DFT results

DFT-PBEsol gives X2-Y2SiO5 (C2/c) (+2% biaxial strain in the (001) plane) (remark: doubtful) a mh* (harmonic average over directions) of 2.002 m_0. DFT-PBEsol predicts that tetragonal MnFe7 (No. 139) (+1.8% shear strain between [100] and [001]) has a density of states N(E) averaged over approximately EF ± 0.2 eV of 0.987 states/eV per atom, a DOS spin polarization near EF of 43.14 %, a largest local magnetic moment (spin contribution) of 2.253 μB, an E(ε) − E(0) of 1.555 meV atom⁻¹ and a shearing stress of 2.631 GPa. MACE-MPA-0 (machine-learned potential) gives monoclinic GdYO4 (No. 8) a bulk elastic modulus of 148 GPa. WC predicts that tetragonal Mg2PdAl (No. 123) (-3.6% uniaxial strain along [100]) has a density of states N(E) averaged over approximately EF ± 0.2 eV of 0.335 states/eV per atom and an average vF of 9.248 10⁵ m/s. DFT-PBEsol predicts that rhombohedral NaUS4 (No. 166) has a bulk elastic modulus of 41 GPa. DFT-r2SCAN predicts that orthorhombic Sn5Pb2Si3 (No. 44) has a ΔEf of 0.20 eV/atom. DFT-r2SCAN predicts that rhombohedral RbBiCl6 (No. 166) (on the lattice of CsBiCl6) has a theoretical bandgap energy of 0.76 eV. DFT (LDA) predicts that monoclinic arsenic pentachloride (No. 12) (at 1.5 GPa) has a conduction-band effective mass of 0.50 m_0. DFT-PBEsol gives trigonal CdZn7O8 (No. 156) (+2% biaxial strain in the (11-20) plane) an E(ε) − E(0) of 5.483 meV atom⁻¹ and an avg. in-plane stress (+ = tension) of 3.763 GPa. mBJ predicts that monoclinic WAlO4 (No. 12) has a theoretical smallest valence-to-conduction band gap at the same k-point of 1.855 eV. DFT-r2SCAN predicts that trigonal Ag7Ni2Sn2Sb (No. 164) (at 12 GPa) has a density of states N(E) averaged over approximately EF ± 0.4 eV of 0.315 states/eV per atom. DFT-r2SCAN predicts that tetragonal AgSc4AlSe8 (No. 111) has a V/N of 29.0 A^3/atom.